Simulation summary

| Crystal | System | Functional | Remark | Total spin moment for q = 0 [μ_B] |
|---|---|---|---|---|
| monoclinic hafnium(IV) oxide | strontium–aluminum complex (Sr_Hf–Al_Hf) | HSE06 | the host may rearrange around Al_Hf–Sr_Hf(0) | 1 |